Q: What does r²SCAN+rVV10 give for the orthorhombic Ga₂SeS (0 0 1) surface (Pmn2₁) (remark: perhaps lowered by a distortion)?
A: The E_surf is 0.49 J m⁻².

Task: estimate the r²SCAN+rVV10 result for the tetragonal ZnIn₂SiP₄ (1 2 1) surface (I4̄).
Answer: E_surf 1.04 J m⁻²

Q: What does DFT (r2SCAN) give for triclinic Na₂AgAl₁₃Te₂₀ (P1)?
A: The theoretical density is 4.35 g/cm³, the energy above the convex hull of competing phases is 19 meV per atom and the cohesive energy is 3.30 eV per atom.

Q: What does DFT (r2SCAN) give for triclinic Mn₁₁CoP₂₃N (P1)?
A: The incompressibility is 111 GPa.

Task: estimate the DFT (r2SCAN) result for trigonal KNaLa₁₆Ge₈Te₉ (P3m1).
Answer: theoretical density 5.70 g/cm³, energy above the convex hull of competing phases 31 meV per atom, cohesive energy 4.77 eV per atom and density of states at the Fermi level 0.08 per eV per atom

Q: What does r²SCAN+rVV10 give for rhombohedral TlRhS₂ (R3̄m)?
A: The theoretical electronic band gap is 0.00 eV.

Task: estimate the DFT (r2SCAN) result for tetragonal Ta₅Re₂Pt₂ (I4/mmm).
Answer: cell volume per atom 16.6 Å³/atom

Task: estimate the DFT (r2SCAN) result for BiScO4 (P4/m).
Answer: theoretical density 5.43 g/cm³, energy above the convex hull of competing phases 120 meV per atom and cohesive energy 4.98 eV per atom

Task: estimate the RPBE result for the (0001) surface of PbLu6Bi9Te24 (R3m).
Answer: RPBE Ead(CO) -0.01 eV

Q: What does DFT (r2SCAN) give for hexagonal TlTiTe₂ (P6₃/mmc)?
A: The ΔEf is -0.65 eV per atom.

Q: What does DFT (r2SCAN) give for the cubic Ba₂ZrTaO₆ (2 1 0) surface (Fm3̄m)?
A: The E_surf is 1.30 J m⁻².

Task: estimate the DFT (r2SCAN) result for monoclinic NiRhP₆ (C2/m).
Answer: theoretical density 4.64 g/cm³, energy above the convex hull of competing phases 27 meV per atom, cohesive energy 4.27 eV per atom and density of states at the Fermi level 0.39 per eV per atom